free pair of neutral potassium and silver atoms, projectile: Ag, target: K at rest, energy: lab frame, scattering: classical, potential: repulsive part, state: lowest found
functional: scalar-relativistic r²SCAN
remark: not checked against measurements
nuclear stopping cross section (at 376 eV): 598 eV Å²
nuclear stopping cross section (at 1128 eV): 1090 eV Å²
nuclear stopping cross section (at 3759 eV): 1980 eV Å²
nuclear stopping cross section (at 11277 eV): 2930 eV Å²

an isolated pair of neutral Mg and Te atoms, lowest electronic state found, classical scattering by the repulsive part of the potential, Mg striking Te at rest, by laboratory energy
functional: scalar-relativistic r²SCAN
remark: not checked against measurements
nuclear stopping cross section (at 119 eV): 122 eV Å²
nuclear stopping cross section (at 357 eV): 220 eV Å²
nuclear stopping cross section (at 1190 eV): 371 eV Å²

an isolated pair of neutral Br and Pd atoms, lowest electronic state found, classical scattering by the repulsive part of the potential, Pd striking Br at rest, by laboratory energy
functional: scalar-relativistic r²SCAN
remark: not checked against measurements
nuclear stopping cross section (at 233 eV): 515 eV Å²
nuclear stopping cross section (at 700 eV): 1010 eV Å²
nuclear stopping cross section (at 2332 eV): 1890 eV Å²
nuclear stopping cross section (at 6996 eV): 2960 eV Å²

free pair of neutral potassium and lanthanum atoms, projectile: La, target: K at rest, energy: lab frame, scattering: classical, potential: repulsive part, state: lowest found
functional: scalar-relativistic r²SCAN
remark: not checked against measurements
nuclear stopping cross section (at 455 eV): 771 eV Å²
nuclear stopping cross section (at 1366 eV): 1360 eV Å²
nuclear stopping cross section (at 4553 eV): 2260 eV Å²
nuclear stopping cross section (at 13658 eV): 3380 eV Å²